[PBE] Nb4CN3 (Pm-3m) (remark: doubtful: the cell and its end members may not have kept one structure): excess enthalpy over a mechanical mixture of Fm-3m NbC and Fm-3m NbN = -1.619 meV/atom